Nb<sub>2</sub>Se (C2/m, #12) (r2SCAN-optimized geometry with lattice parameters b < c < a) was studied in r2SCAN+SOC + Boltzmann transport with a constant mean free path (remark: not checked against measurements), where its transverse orbital magnetoresistance Δρ/ρ (averaged over three axes, with field times mean free path at 100 T nm) equals 3.4 %, its transverse orbital magnetoresistance Δρ/ρ (averaged over three axes, with field times mean free path at 1000 T nm) equals 91 %, its longitudinal orbital magnetoresistance Δρ/ρ (averaged over three axes, with field times mean free path at 100 T nm) equals 1.6 % and its longitudinal orbital magnetoresistance Δρ/ρ (averaged over three axes, with field times mean free path at 1000 T nm) equals 41 %. Within r2SCAN+rVV10 on rescaled rev-vdW-DF2 geometries, inward diffusion of H at the Rh(111) surface (the most weakly bound atom of an adsorbed layer of 10.6 H atoms/nm² (6 per cell), with the others left on the surface, from its most stable site on the surface to that up to 2.15 Å deep) (remark: not checked against measurements; the slab may have a lower magnetic state) is found to have an overall barrier (without zero-point energy) of 0.85 eV. Ni(CH<sub>2</sub>CHCH<sub>2</sub>)* → Ni(CH<sub>2</sub>CHCH)* + H* on Al-precovered Al/Ni-terminated NiAl(110) (12.8 Al/nm²) (0.94 nm² surface supercell) was studied in r2SCAN+rVV10//rev-vdW-DF2 (remark: the same calculation in rev-vdW-DF2 missed its lab check on clean surfaces' barriers; the barrier may be too high, as the path starts above the reactants' lowest state; the surface itself rearranges; the barrier may be too low, as DFT didn't follow the whole path), where its activation barrier from the adsorbed reactant equals 1.88 eV and its reverse activation barrier from the separately adsorbed products equals 1.26 eV. the gas-phase reaction SiMe3(NEt2) → SiHMe3 + EtN=CHMe was studied in r2SCAN-D4//PBE0-D3(BJ) (remark: not checked against measurements), where its reaction enthalpy at 298 K equals 124.1 kJ/mol. A Ga atom (bonded to 5 O; to 4 O without the defect; 2.43 Å from the defect) at interstitial H (charge -1; as a hydroxyl; nearest metals Ga at 2.4 Å, Zn at 2.6 Å, In at 2.9 Å, Zn at 3.0 Å and Zn at 3.0 Å) in amorphous phase of In-Ga-Zn-O with 1:3:2 cation stoichiometry was studied in LAK on r2SCAN geometries (remark: such values missed their lab check; a learned potential made the glass; metals trap two of the electrons, and in HSE06 such forms are almost never as stable as charge +1; includes a lasting rearrangement of the glass), where its quadrupole coupling C_Q of ⁷¹Ga equals 18.9 MHz. An O atom (neighbours Zn at 1.92 Å (which has 3 O), Ga at 1.92 Å (4 O), Zn at 1.99 Å (4 O); 2.44 Å from the defect) at an O vacancy holding one H (charge +1; as H on metal; the missing O was bonded to 2 Ga and 1 Zn; nearest metals Ga at 1.8 Å, Ga at 2.1 Å, Zn at 2.7 Å, In at 3.6 Å and In at 3.9 Å) in a-InGaZnO<sub>4</sub> at a low density of 5.24 g/cm³ was studied in r²SCAN (remark: such values missed their lab check; a learned potential made the glass), where its quadrupole coupling C_Q of ¹⁷O equals 3.66 MHz and its field-gradient asymmetry η equals 0.24. gaseous MoO2Cl2(NMe3) (name: dichlorodioxo(trimethylamine)molybdenum) was studied in binary-encounter-Bethe (BEB) theory on Hartree-Fock orbitals with an ωB97M-V threshold (remark: not checked against measurements; Hartree-Fock's electronic state may differ from DFT's), where its peak total electron-impact ionization cross section equals 21.6 Å² and its electron energy at the peak of the ionization cross section equals 82 eV. The reaction MoCl5 → MoCl4* + Cl* at a full inhibitor layer of trimethoxy(propyl)silane (bound by Si(nPr)(OMe)3 → SiC5H13O2* + CH3O*; 1.3 per nm²) on bare C54-TiSi2(001) (1.57 nm² cell, gas at 10 Pa) was studied in transition-state theory on r2SCAN+rVV10 (remark: not checked against measurements; an unconfirmed saddle; other bonds change too; the inhibitors move aside, over an unknown barrier; the product can fall back, so it assumes a further step that takes 1 s; the slab has a lower form; with estimated vibrations), where its log10 of the net rate per site in s⁻¹, ignoring competing reactions (250 °C) equals 3.8, its log10 of the net rate per site in s⁻¹, ignoring competing reactions (400 °C) equals 3.5 and its log10 of the net rate per site in s⁻¹, ignoring competing reactions (550 °C) equals 3.2.